Calculated properties

Experimentally, Na2FeO4 (phase not stated) has a formation enthalpy of -251 kcal/mol. At the DFT (r2SCAN) level, Na2FeO4 (sodium ferrate(VI)) (space group Fd-3m) shows a formation energy of -1.42 eV/atom. According to DFT (r2SCAN), CsAg2F5 (space group C2/c) has a formation energy of -1.77 eV/atom. According to DFT (r2SCAN), Zr2FeCoSb2 (space group P-4m2) has a formation energy of -0.59 eV/atom. According to DFT (r2SCAN), CaRh2In (space group Fm-3m) has a formation energy of -0.48 eV/atom. According to DFT (r2SCAN), PrMg3Zn4 (space group Im-3m) has a formation energy of -0.07 eV/atom. At the hybrid DFT (HSE06) level, BaPbLaFeO6 (space group P1) shows a formation energy of -2.15 eV/atom. According to r2SCAN+rVV10, ReOCl4 (space group I4) has a formation energy of -1.07 eV/atom. According to DFT (r2SCAN), Na2FeInO4 (space group P2/m) has a formation energy of -1.78 eV/atom. At the r2SCAN+U level, LiV2O4 (space group Fd-3m) shows a formation energy of -2.49 eV/atom. At the HSEsol level, ZnTiS2Cl2 (space group P-3m1) shows a formation energy of -1.38 eV/atom. At the DFT (r2SCAN) level, BaSrRhH5 (space group P4/nmm) shows a formation energy of -0.65 eV/atom. Experiment gives Ba(OH)2(H2O) (phase not stated) a formation enthalpy of -299 kcal/mol (298 K). According to DFT (PBE), Ba(OH)2·H2O (space group Pmc21) has a formation energy of -1.52 eV/atom. At the DFT (PBE) level, TaWMoN (space group P4/nmm) shows a formation energy of -0.57 eV/atom. Experimentally, AgBi3S5 (C2/m) has a formation enthalpy of -323.4 kJ/mol (298 K, EMF). At the DFT-LDA level, pavonite (AgBi3S5) shows a formation energy of -0.35 eV/atom. At the r2SCAN+rVV10 level, Cr2V3I12 (space group C2/m) shows a formation energy of -0.71 eV/atom. At the DFT (r2SCAN) level, LiPrPtSn (space group P63mc) shows a formation energy of -0.85 eV/atom. According to DFT (r2SCAN), Tl3AlF6 (thallium hexafluoroaluminate) (space group C2/m) has a formation energy of -2.73 eV/atom. According to DFT (r2SCAN), Li2Pd (space group P63/mmc) has a formation energy of -0.28 eV/atom. According to r2SCAN+U, Ba3MnNbO7 (space group I4mm) has a formation energy of -2.97 eV/atom. At the DFT (r2SCAN) level, Li3SmBi2 (space group P-3m1) shows a formation energy of -0.83 eV/atom. At the r2SCAN+U level, Mn2FeO2(AsO4) (space group P-1) shows a formation energy of -1.76 eV/atom. At the r2SCAN+rVV10 level, Ca(OH)Cl (calcium chloride hydroxide) (space group P63mc) shows a formation energy of -2.37 eV/atom. At the HSEsol level, CaLu2Se4 (space group C2/m) shows a formation energy of -2.13 eV/atom. At the r2SCAN+rVV10 level, LaMoN3 (space group R3c) shows a formation energy of -1.17 eV/atom.